Within r²SCAN+D3(BJ), Au2AgZn (P4/mmm) is found to have a density of states within about 0.2 eV of the Fermi level of 0.249 states/eV per atom and a mean Fermi velocity of 12.13 10⁵ m/s.